Within PBEsol on HSE06 geometries, S_C in diamond (C) (charge -1, spin 1/2, about C2v symmetry, nucleus: S with 4 C at 1.71 to 1.80 Å, part of the defect and with the most spin) (remark: probably depends on the cell's size) is found to have a ³³S quadrupolar coupling constant C_Q of 12.3 MHz and a ∫(ρ↑ − ρ↓) dV over the atom's Voronoi cell of 0.214 electrons.